{"formula": "near-interface O_i at the Al0.25Ga0.75N(0001)/Al2O3 interface", "case": "0.5 Å into the Al0.25Ga0.75N from interface 1, the Ga face, (0001), of Al0.25Ga0.75N against Al2O3, bonded to 1 Al + 3 Ga at charge +2, bonded to 1 Al + 2 Ga at charge -2", "xc": "HSE06", "remark": "one site in one model; includes a wider rearrangement of the stack; the defect moves or rebonds away from this site; its depth differs with its charge; this method missed its lab check", "ε(0/-2) − E_VBM, Al0.25Ga0.75N [eV]": 3.14, "(0/-2) charge transition level below the CBM of Al0.25Ga0.75N [eV]": 0.57, "Et − Ev (0/-2), a-Al2O3 [eV]": 3.37, "E_CBM(a-Al2O3) − ε(0/-2) [eV]": 2.07}
{"formula": "near-interface N dangling bond with two Si back bonds for Si3N4 on polar-oriented Al0.25Ga0.75N", "case": "2.8 Å into the amorphous Si3N4 from interface 1, the metal face, (0001), of Al0.25Ga0.75N against Si3N4", "xc": "r2SCAN", "remark": "one site in one model; one charge is only metastable; the glass itself may hold the carrier; the same calculation in HSE06 missed its lab check", "ε(+1/0) − E_VBM, Al0.25Ga0.75N [eV]": 0.38}
{"formula": "N_O defect near the interface of SiO2 with the polar faces of Al0.25Ga0.75N", "case": "5.5 Å into the amorphous SiO2 from interface 2, the N face, (000-1), of Al0.25Ga0.75N against SiO2, at a site bonded to 2 Si", "xc": "TASK", "remark": "one site in one model; its depth differs with its charge; the same calculation in HSE06 missed its lab check", "ε(0/-1) − E_VBM, Al0.25Ga0.75N [eV]": 2.38}